Simulation summary

According to RPBE, the Si adatom on the Si-terminated (100) surface of MnP-type PdSi (ideal cut) (remark: not checked against measurements; another, rearranged cut of this plane is lower; this ideal face wouldn't be stable in equilibrium) has an E_f,eff (300 °C, stoichiometric bulk reference) of -0.70 eV.
According to DFT (r2SCAN), O on N's site in a stack of amorphous Ta2O5 between TiN(001) electrodes with 5.2 more O per nm² (in the electrode's outer plane at interface 1, at a site bonded to 5 Ti, 8.6×10¹³ per cm²) (remark: one site in one model) has a nearest-neighbour distance of the O atom (O–Ti) of 2.03 angstrom and a net Bader charge of the O atom of -1.36 e.
According to r²SCAN+rVV10, one H2 molecule in amorphous MgSiO3 network (at one cell's bottleneck, in a ring of 3 Mg, 3 Si and 6 O atoms, centred 1.1 Å from the nearest atom of the undisturbed glass, closest contact H to O 1.69 Å, at the transition state) (remark: a learned potential made the glass; bonds of the glass change) has a highest harmonic frequency of the guest (host atoms fixed) of 3810 cm⁻¹, a rigid-host harmonic frequency ω of guest mode 2 (in descending order of frequency) of 1290 cm⁻¹, a rigid-host harmonic frequency ω of guest mode 3 (in descending order of frequency) of 860 cm⁻¹, a guest harm. vib. freq. (4th highest, glass fixed) of 720 cm⁻¹ and a guest harm. vib. freq. (5th highest, glass fixed) of 550 cm⁻¹.
According to HSE06-D3(BJ) on r²SCAN+rVV10 geometries, a 0°-aligned MoSe2 homobilayer with a lateral offset midway between those of AbA BcB and AbA CaC stacking (under a vertical pressure of 0.5 GPa, sites lettered from the bottom, anions in capitals) (remark: not checked against measurements; sensitive to the layer spacing, which this method didn't relax) has an enthalpy relative to AbA BcB stacking of 31.59 meV per unit cell.